Simulation summary

At the rSCAN level, BeZn3S4 [P-43m, #215] (remark: doubtful: it includes the strain energy of another functional's geometry) shows an energy of mixing ΔE_mix (reference states: ZnS and BeS, both in space group F-43m) of 20.89 meV atom⁻¹.
At the HSE level, BeZnS2 [P-4m2, #115] (remark: doubtful: it includes the strain energy of another functional's geometry) shows an energy of mixing ΔE_mix (reference states: ZnS and BeS, both in space group F-43m) of 38.98 meV atom⁻¹.